{"compound": "VCoPt3", "space_group": "C2/c", "method": "r²SCAN", "density of states at the Fermi energy [per eV per atom]": 0.71}